First-principles data

[r²SCAN+U+rVV10] Fe₂TcO₃Cl₄ (space group Immm): density = 3.84 g/cm³, energy above competing phases = 53 meV/atom